Computed values

Se + OH dissociation channel of the isolated Se(OH) molecule / r²SCAN-D4//ωB97X-D3(BJ) (remark: not checked against measurements) / dissociation energy at 0 K: 2.85 eV